| formula | symmetry | case | theory | remark | formation energy [eV/atom] |
|---|---|---|---|---|---|
| Zr2AuNiCu2In2 | P-4m2 | - | AM05 | doubtful: it includes the strain energy of another functional's geometry | -0.4 |
| orthorhombic Mn<sub>2</sub>Nb<sub>5</sub>Ta<sub>5</sub> | Pmmm | - | optB88-vdW | doubtful: it includes the strain energy of another functional's geometry | 0.0 |
| TaNbPd3 | P4mm | - | r2SCAN | - | -0.4 |
| orthorhombic PdCo<sub>3</sub>Mn | Imm2 | - | SCAN+rVV10 | doubtful: it includes the strain energy of another functional's geometry | 0.1 |
| cubic RuLuBa<sub>2</sub>O<sub>6</sub> | Fm-3m | P-1 before relaxation | PBEsol | not the ground state | -2.6 |
| tetragonal Zn<sub>5</sub>Hg<sub>2</sub>O<sub>7</sub> | I-4m2 | - | HSE06 | - | -1.1 |
| monoclinic Pt<sub>2</sub>SnTiS<sub>8</sub> | C2/m | - | PET-OMAD-S+D3(BJ) (machine-learned potential) | - | -0.7 |
| trigonal Sn<sub>4</sub>HfSe<sub>10</sub> | P-3m1 | - | SevenNet-0+D3(BJ) (machine-learned potential) | doubtful: it relaxed to a cell whose proportions differ from the given one's by over 8% | -0.6 |
| Fe3Cu2 | P-3m1 | - | r2SCAN | doubtful: it includes the strain energy of another functional's geometry | 0.5 |
| hexagonal GaAl<sub>3</sub>Pd<sub>2</sub>Sc<sub>3</sub> | P-6 | - | r2SCAN | - | -0.9 |
| Na2TlBr3 | Immm | - | LDA | doubtful: it includes the strain energy of another functional's geometry | -1.5 |
| ZrAgGa | P63/mmc | - | r2SCAN | - | -0.3 |
| tetragonal NiMnCeGe<sub>2</sub> | I-4m2 | - | r2SCAN | doubtful | -0.6 |
| rhombohedral Cu<sub>3</sub>NaTe<sub>2</sub> | R-3m | - | PET-OMat-S (machine-learned potential) | - | -0.2 |
| Sc5Ag4Sn | P4/mmm | - | r2SCAN | - | -0.3 |
| monoclinic Zr<sub>2</sub>HfSTe<sub>5</sub> | Cm | - | LDA | doubtful: it includes the strain energy of another functional's geometry | -1.0 |